Calculated properties

1. Se$_{4}$SnZr, 2D sheet, +0.8% biaxial strain in its plane: r²SCAN density of states within about 0.2 eV of the Fermi energy 0.146 states/eV per atom
2. Co$_{5}$Fe$_{4}$Pt (Cmmm): EAM (force field) (remark: without LO-TO splitting) top zone-centre optical mode 319 cm⁻¹
3. AlCCrTi (P$\bar{6}$m2), P3m1 order with 0% unlike pairs: r²SCAN density of states within about 0.4 eV of the Fermi energy 0.524 states/eV per atom
4. Ba$_{2}$O$_{6}$SnTi (P4/mmm), at 4 GPa: GGA-PBEsol calculated band gap E$_{g}$ 1.87 eV